Simulation summary

r2SCAN gives Cs6H4IBr (space group C2/m, #12) a static dielectric constant of 8.

r2SCAN+D3(BJ) gives CaCdH2O2F2 (space group Pm) a static dielectric constant of 7.

r2SCAN predicts that K4HClBr2 (space group P2/m, #10) has a static dielectric constant of 6.

r2SCAN gives Zn2Sb2O7 (space group C2/c, #15) a static dielectric constant of 10.